First-principles data

r2SCAN ΔSCF on r2SCAN+rVV10 geometries run on bare W(110), surface W atom (bonded to 10 W, and to O of the adsorbate; 0.1 Å above the adsorbate-free surface's top heavy atom) beside intact adsorbed H2O, coverage 0.88 per nm² (remark: its lab check passed, but had no case like this) finished: E_B(W 4f7/2) (E_F = 0, calibrated to one experimental line) = 31.40 eV, W 4f7/2 binding energy shift relative to the substrate peak = 0.01 eV, initial-state term of ΔE_B(W 4f7/2) relative to the substrate line = 0.16 eV, W 4f7/2 final-state shift vs. the substrate line = -0.15 eV